{"compound": "Zn0.75Mg0.25S0.4375Te0.5625–Cd0.6875Mg0.3125S0.75Te0.25 heterointerface on a (001) InP substrate", "method": "HSE06 + SOC", "barrier height for electrons going from Zn0.75Mg0.25S0.4375Te0.5625 to Cd0.6875Mg0.3125S0.75Te0.25 [eV]": -0.676, "barrier height for holes going from Zn0.75Mg0.25S0.4375Te0.5625 to Cd0.6875Mg0.3125S0.75Te0.25 [eV]": 0.336, "computed energy gap of Zn0.75Mg0.25S0.4375Te0.5625 [eV]": 2.175, "computed energy gap of Cd0.6875Mg0.3125S0.75Te0.25 [eV]": 1.835}
{"compound": "Al substituting for Si at the NiSi2(110)/Si(110) interface", "system": "incorporated dose: 1.59x10^14 at/cm2", "method": "r2SCAN", "remark": "an idealized interface; this method failed its lab check", "electron Schottky barrier height [eV]": 0.31, "Schottky barrier height for holes [eV]": 0.47}